orthorhombic GaCo2Zr6 (#71) by r²SCAN → Drude plasma frequency 1.62 eV, root mean square (RMS) electron velocity on the Fermi surface 1.69 ×10⁵ m/s, product of resistivity and mean free path 34.3 ×10⁻¹⁶ Ω m², minimum unscreened plasma frequency 1.50 eV, Drude plasma energy (maximum over directions) 1.69 eV, resistivity × MFP along the best axis 32.6 ×10⁻¹⁶ Ω m²
hexagonal Bi3Ca5O12 (#189) by r²SCAN → Drude plasma frequency 1.85 eV, root mean square (RMS) electron velocity on the Fermi surface 3.74 ×10⁵ m/s, product of resistivity and mean free path 57.8 ×10⁻¹⁶ Ω m², minimum unscreened plasma frequency 1.39 eV, Drude plasma energy (maximum over directions) 2.53 eV, resistivity × MFP along the best axis 35.9 ×10⁻¹⁶ Ω m²